1. zinc blende GaAs in F-43m, V$_{\mathrm{Ga}}$-B$_{\mathrm{Ga}}$ associate, charge -1, spin 1, about Cs symmetry, nucleus: As with 4 Ga at 2.45 to 2.48 Å, 7.9 Å from the atom with the most spin, mean of 2 alike: HSE06 (remark: the isotropic part lacks core polarization; in a test radical the isotropic part was over 25% off the all-electron value) principal ⁷⁵As hyperfine value (smallest in size) 0.37 MHz, principal ⁷⁵As hyperfine value (middle in size) 0.70 MHz, principal ⁷⁵As hyperfine value (largest in size) 24.9 MHz